First-principles data

Ge4Hf2Ni4Sc [Immm] by DFT-r2SCAN -> 3d orbital population per Sc atom (occupied states) 2.0, centre of gravity of the occupied Sc 3d states with respect to the Fermi energy -2.20 eV, 5d orbital population per Hf atom (occupied states) 3.1, centre of gravity of the occupied Hf 5d states with respect to the Fermi energy -3.03 eV, 3d orbital population per Ni atom (occupied states) 8.9, centre of gravity of the occupied Ni 3d states with respect to the Fermi energy -2.26 eV
Ca2N4NaRe [Pmn2_1] by DFT-r2SCAN -> 5d orbital population per Re atom (occupied states) 4.2, occupied Re 5d band centre relative to the VBM -3.83 eV, 2p orbital population per N atom (occupied states) 4.4, occupied N 2p band centre relative to the VBM -1.79 eV